Within r2SCAN meta-GGA, the bcc W(110) / D023 Al3Zr(114) junction (stacking from bottom to top, 16:2 coincidence cell, strain ≤ 1.6%, close-packed rows rotated by 15° from one crystal to the next) (remark: an idealized interface) is found to have an interfacial layer separation between the bottom W and the top Al₃Zr of 2.22 angstrom, a d_min(W–Al) across the lower W/upper Al₃Zr interface of 2.57 angstrom and a d_min(W–Zr) across the lower W/upper Al₃Zr interface of 2.86 angstrom. Within RPBE on r2SCAN+rVV10 geometries, one Al atom adsorbed on 2% biaxially tensile-strained free-standing monolayer h-BN with a single B vacancy (remark: the same calculation in r2SCAN+rVV10 missed its lab check) is found to have an E_sheet + E_free atom − E_sheet+atom at the most stable site of 10.20 eV and a ΔE at the most stable site, relative to an adatom on the defect-free sheet of -10.24 eV.